Calculated properties

At the DFT-r2SCAN level, Al3 As1 In2 P4 (space group R3m, no. 160) shows a CBM effective mass of 0.36 m_e. At the DFT-r2SCAN level, Br1 Cl2 O1 V1 (space group C2/m, no. 12) (remark: doubtful) shows a mean electronic dielectric constant ε$_∞$ of 7.608 and a directionally averaged long-wavelength refractive index of 2.758. At the DFT-PBEsol level, Cu4 Te4 Ti1 (space group I$\bar{4}$2m, no. 121) (uniaxially strained by +1.5% along [110]) shows an E$_{strained}$ − E$_{unstrained}$ of 1.297 meV atom⁻¹ and a longitudinal stress in uniaxial tension (+) or compression (−) of 1.210 GPa. At the BLYP level, Ca2C4N4Se3S (space group P1) (remark: doubtful: it includes the strain energy of another functional's geometry) shows a ΔE$_{mix}$ vs. C2/c CaC$_2$N$_2$S$_2$ and C2/c CaC$_2$N$_2$Se$_2$ of 0.120 meV atom⁻¹. At the DFT-HSE06 level, MgSc2B6 (space group P6/mmm) shows a C33 of 401.1 GPa, a C44 of 153.5 GPa, a VRH Poisson's ratio of 0.116, a longitudinal wave speed c$_L$ in a polycrystal of 11.45 km s⁻¹, a speed of sound (shear waves, polycrystal) of 7.544 km s⁻¹ and a Θ$_D$ (elastic) of 1148 K. At the DD-RSH-CAM level, chalcopyrite GaAlN$_2$ shows a calculated lowest direct band-gap energy E$_{dir}$ of 4.791 eV. At the PET-OMat-S (machine-learned potential) level, Au1 Ca2 (space group Cmce, no. 64) (uniaxially strained by -1% along [100]) shows a cell volume per atom of 35 Å³/atom. At the DFT-HSE06 level, Ba2 Cu1 Sr2 (space group P4/mmm, no. 123) shows a calculated bandgap of 0.0 eV. According to DFT-PBEsol, Hg4ZnSSe4 (space group R3m) (remark: without LO-TO splitting) has a highest optical phonon frequency at Γ of 258 1/cm. At the r2SCAN+rVV10 level, WMo3Se4Te4 (space group P3m1) shows an a-axis length of 3.415 angstrom, a unit-cell parameter c of 27.37 angstrom, a ρ$_{calc}$ of 7.799 g/cm3 and an average nearest-neighbor distance of 2.627 angstrom. At the DFT (LDA) level, BaCa2Br6 (space group P-31m) (+2.4% uniaxial strain along [0001]) shows a frequency of the lowest Γ-point optical mode (negative values denote imaginary frequencies) of 14.59 1/cm. According to DFT-PBEsol, H1 K1 Se1 (space group R3m, no. 160) (remark: without LO-TO splitting) has a highest optical phonon frequency at Γ of 2264 1/cm.